DFT results

At the DFT-r2SCAN level, AlCo3U2 (space group P63/mmc) shows a largest sphere-integrated spin magnetisation of 1.21 μ_B.